DFT results

Task: estimate the r²SCAN ΔSCF on r²SCAN+rVV10 geometries result for a C atom (bonded to H and 2 C, and to Ru of the surface; one of 4 alike) of intact adsorbed benzaldehyde on Ru(0001) surface with a 1/4 ML p(2×2) oxygen adlayer in hcp hollow sites (θ = 0.99 nm⁻²) (remark: not checked against measurements; a bond of the surface opens).
Answer: core-level C 1s binding-energy shift (relative to C bonded to H and 2 C in gaseous benzaldehyde, 1.38 and 1.40 Å from its heavy neighbours, after adding the adsorbate-free surface's work function) -1.52 eV, initial-state part of the C 1s shift (relative to C bonded to H and 2 C in gaseous benzaldehyde, 1.38 and 1.40 Å from its heavy neighbours, after adding the adsorbate-free surface's work function) 1.18 eV and final-state (screening) part of the C 1s shift (relative to C bonded to H and 2 C in gaseous benzaldehyde, 1.38 and 1.40 Å from its heavy neighbours, after adding the adsorbate-free surface's work function) -2.70 eV

Task: estimate the CCSD(T)//PBE0-D3(BJ) result for the gas-phase reaction C2H4 → C2H2 + H2 (remark: not checked against measurements).
Answer: reaction enthalpy at 298 K 177.7 kJ/mol

Task: estimate the r²SCAN+rVV10 result for 3R-stacked bilayer MoSe2 (AbA BcB) (+4% in-plane biaxial strain, sites labeled bottom to top, uppercase for anions and lowercase for cations) (remark: not checked against measurements).
Answer: interlayer spacing between the facing atomic planes 3.172 Å, electrostatic potential step (vacuum above minus below) -62.8 mV, interlayer shear mode of rigid layers 17.5 cm-1, interlayer breathing mode of rigid layers 29.6 cm-1, splitting of the top two valence bands at K 67 meV and mean electrostatic potential at the upper layer's atoms minus the lower's -61.0 mV

Task: estimate the r²SCAN+rVV10 result for Hf0.5Zr0.5O2 in the polar orthorhombic Pca2_1 structure with Gd replacing 3.12% and Ga replacing 3.12% of the cations, charge-balanced by vacancies on 1.56% of the O sites (unstressed, one Hf15Zr15GdGaO63 SQS, +P to −P along the lowest unconstrained path located, 32 f.u. switched) (remark: not checked against measurements).
Answer: switching barrier 32.4 meV per formula unit

Task: estimate the r²SCAN-D4/SMD//B3LYP-D4 result for Si–H bond scission by NH3(aq) in the Si(SiH3)3–H cluster model of Si (with 3 extra water molecules treated explicitly, 1 mol L⁻¹ etchant, direct pathway involving no adduct) (remark: this method missed its lab check).
Answer: Gibbs energy barrier at 25 °C (largest rise from the reactants or any minimum reached first) 157.7 kJ/mol and log10 of the Eyring rate per bond in s⁻¹ (25 °C, 1 mol/L of etchant) -14.8

Task: estimate the HSE06-D3(BJ)//r²SCAN+rVV10 result for the reaction Mo(C6H6)2 → Mo(C6H6)* + C6H6 at a full inhibitor layer of acetic acid (bound by AcOH + OH* → C2H3O2* + H2O; 5.4 per nm²) on amorphous Al2O3 with 7.2×10¹⁴ OH/cm² (supercell area of 1.11 nm²) (remark: not checked against measurements; a structure isn't fully relaxed; one patch of a glass that a learned potential made; the reference layer relaxed to a lower form; the separated products may be too high; the slab has a lower form).
Answer: reaction energy (from the separated reactants to the separated products) 3.50 eV

Q: What does r²SCAN-D4//PBE0-D3(BJ) give for the gas-phase reaction Rh(acac)(cod) → Rh(cod) + acac (acac: acetylacetonato, cod: 1,5-cyclooctadiene) (remark: not checked against measurements)?
A: The bond dissociation enthalpy at 298 K is 429.3 kJ/mol.

Task: estimate the ωB97M-V/SMD//B3LYP-D4 result for the aqueous cleavage of the B-N bond of B(OH)2-NHB(NH2)2 (a cluster model of boron nitride) by F⁻ (3 additional explicit H₂O, etchant at 1 mol L⁻¹, associative reaction path) (remark: this method missed its lab check).
Answer: gas-phase electronic part of the Gibbs energy barrier at 25 °C -16.3 kJ/mol, continuum solvation part of the Gibbs energy barrier at 25 °C 17.2 kJ/mol, zero-point part of the Gibbs energy barrier at 25 °C 10.8 kJ/mol, thermal enthalpy part of the Gibbs energy barrier at 25 °C -6.0 kJ/mol and entropic (-TΔS) part of the Gibbs energy barrier at 25 °C 67.4 kJ/mol

Task: estimate the RPBE//r²SCAN+rVV10 result for the etch step (*Si)SnF3 + F2(g) → *SiF + SnF4(g) (F2 breaking the last Sn-Si back bond; once the site has reacted with 2 F2; Sn in place of the reacting Si atom) on Si(100)-(2×1), with one F on each dimer atom (1.18 nm² cell) (remark: not checked against measurements; may include the relief of strain in an etched pit).
Answer: reaction energy (from the separated reactants to the separated products) -6.12 eV

Task: estimate the scalar-relativistic r²SCAN result for the Mg + S system (two neutral atoms in free space) (lowest-energy state found, zero impact parameter, as a function of c.m. collision energy) (remark: not checked against measurements).
Answer: distance of closest approach (at 1000 eV) 0.388 Å and distance of closest approach (at 3000 eV) 0.2364 Å

Task: estimate the DFT-PBEsol result for wurtzite GaN alloyed with Zn and Hf at 8.33% and 8.33% of the cation sites, respectively ((0001) film, -2% biaxial strain, one Ga40Zn4Hf4N48 SQS) (remark: not checked against measurements).
Answer: longitudinal sound speed along c at open circuit 7.36 km/s

Q: What does r²SCAN+rVV10 on rescaled rev-vdW-DF2 geometries give for inward diffusion of N at the Si-terminated hexagonal MoSi2(10-11) surface (starting at the energetically preferred surface site and ending at the preferred site in the first 2.15 Å below the surface, 1.4 N atoms/nm²) (remark: not checked against measurements)?
A: The overall barrier (without zero-point energy) is 1.31 eV.

Task: estimate the rev-vdW-DF2//r²SCAN+rVV10 result for SiH3(NMe2) adsorbed on a free monolayer of WSe2 (coverage 0.66 per nm², intact) (remark: not checked against measurements).
Answer: adsorption energy (negative if bound) -0.42 eV

Task: estimate the PBEsol ΔSCF on r²SCAN+rVV10 geometries result for a C atom (in C10H8Co; bonded to 2 C and Co, and to 2 Co of the surface; one of 2 alike) of reacted CoCp2 (split into C10H8Co (on Co) and 2 × H (on Co)) on pristine cobalt (0001) substrate (θ = 1.19 nm⁻²) (remark: its lab check passed, but had no case like this; other products may be lower).
Answer: core-level C 1s binding energy (from the Fermi level, calibrated to one measured line) 284.37 eV

Q: What does PBE0-D3(BJ)//ωB97X-D3(BJ) give for dissociative electron capture by gaseous BiH2 to give BiH + H⁻ (remark: not checked against measurements)?
A: The thermochemical threshold energy at 0 K is 1.52 eV.

Task: estimate the ωB97M-V//r²SCAN+rVV10 result for AlMe3 adsorbed on fluorinated monoclinic HfO2(-111), with 18.3 F per nm² (coverage 0.76 per nm², reacted: split into AlCH3 (on F) and C2H6 (unbound), 2 Al-C bonds opened and 1 C-C bond formed) (remark: not checked against measurements; counts from the monomer, though the vapour can be largely dimers; the surface is metastable, as it has a lower form; other products may be lower).
Answer: reactive adsorption energy from the gas (negative if exothermic) -1.08 eV

Task: estimate the r²SCAN+rVV10 result for single Sn atom on suspended h-BN monolayer containing one Stone-Wales (5-7-7-5) defect (saddle-point geometry for through-sheet diffusion) (remark: the atom heals the defect).
Answer: height above the sheet's mid-plane 0.53 Å, Bader charge of Sn 1.35 e, Hirshfeld moment of Sn 0.06 μB, net spin moment 0 μB, shortest Sn-N distance 1.96 Å and shortest Sn-B distance 2.42 Å

Task: estimate the rev-vdW-DF2 result for HCN(ads) on CH-precovered Ir(111) with a CH areal density of 5.8 × 10^14 cm⁻² (A = 1.03 nm²).
Answer: shortest bond from adsorbate C to surface Ir 2.07 Å, shortest bond from adsorbate N to surface Ir 2.05 Å, C-H bond length within the adsorbate 1.10 Å and C-N bond length within the adsorbate 1.26 Å

Task: estimate the RPBE on rescaled r²SCAN geometries result for a freestanding 2.26 nm thick membrane with (110) surface orientation, made of copper dialuminide (CuAl2) in I4/mcm (21 atomic planes thick, aluminum outermost on each side, initially 1.35 Å from the aluminum plane beneath).
Answer: density of states at the Fermi level 0.392 states/(eV atom)

Task: estimate the PBE0-D3(BJ)//ωB97X-D3(BJ) result for the gas-phase dissociative ionization e⁻ + SnClBr → SnBr + Cl⁺ + 2 e⁻ (remark: not checked against measurements).
Answer: thermochemical threshold energy at 0 K 16.85 eV

Task: estimate the HSE06 on r²SCAN+rVV10 geometries result for P21/c monoclinic Hf0.5Zr0.5O2 with 12.5% Al and 6.25% Ce cation-site substitution and 3.12% compensating O-site vacancies (fully relaxed, single Hf13Zr13Al4Ce2O62 SQS) (remark: not checked against measurements).
Answer: energy relative to the polar Pca21 phase -62.9 meV per formula unit

Q: What does HSE06 ΔSCF on r²SCAN+rVV10 geometries give for a Cl atom (bonded to Si; one of 6 alike) of gaseous hexachlorodisilane (Si2Cl6) (isolated molecule)?
A: The core-level Cl 2p3/2 binding energy (from the vacuum level, calibrated to one measured line) is 206.46 eV and the core-level Cl 2p3/2 binding-energy shift (relative to Cl bonded to H in gaseous HCl) is -0.93 eV.

Q: What does LAK on r²SCAN geometries give for a Zn atom (neighbours O at 1.88, 1.90 and 2.08 Å; H at 1.76 Å; nearest metal Zn at 2.69 Å; 1.76 Å from the defect) at an O vacancy holding two H (charge +1; as two H on metals; the missing O was bonded to 4 Zn; nearest metals Zn at 1.8 Å, Zn at 2.1 Å, Zn at 2.5 Å, Zn at 2.8 Å and Ga at 3.4 Å) in amorphous mixed oxide of indium, gallium and zinc in the atomic proportions 1:3:6 (remark: a learned potential made the glass; the structure isn't a minimum in HSE06; this form is never the stable one in HSE06)?
A: The net s spin on the atom (in its PAW sphere) is -0.005 electrons, the net p spin on the atom (in its PAW sphere) is 0.005 electrons and the net d spin on the atom (in its PAW sphere) is 0.034 electrons.

Task: estimate the ωB97X-D3(BJ) result for an intermediate of the gas-phase reaction Hf(CH3O)3Cp + cyclo[OSiH2OSiH2] → Hf(OSiH2OSiH2OCH3)(CH3O)2Cp (singlet, with both the old and the new bonds; second reactant: a molecular model of a siloxane ring of two Si; surface modeled: silica).
Answer: Hf-O distance (bond that the reaction breaks) 2.16 Å, Hf-O Mayer bond order (bond that the reaction breaks) 0.46, Si-O distance (bond that the reaction breaks) 1.79 Å, Si-O Mayer bond order (bond that the reaction breaks) 0.75, Hf-O distance (bond that the reaction forms) 2.21 Å and Hf-O Mayer bond order (bond that the reaction forms) 0.38